Computed values

amorphous InGaZnO4, O atom (bonded to 1 In, 1 Ga and 2 Zn; 3.53 Å from the defect) at an O vacancy holding one H (charge +1; as H on metal; the missing O was bonded to 1 In, 1 Ga and 1 Zn; nearest metals Ga at 2.0 Å, Zn at 2.0 Å, In at 2.5 Å, Zn at 3.2 Å and In at 3.4 Å) by LAK on r2SCAN geometries (remark: such values missed their lab check; a learned potential made the glass) => quadrupole coupling C_Q of ¹⁷O -2.03 MHz
MeOH adsorbed on α-cristobalite SiO2(101) with 4.9 Si-CH3 per nm², coverage 0.61 per nm², intact by rev-vdW-DF2//r2SCAN+rVV10 (remark: not checked against measurements) => adsorption energy (negative if bound) -0.34 eV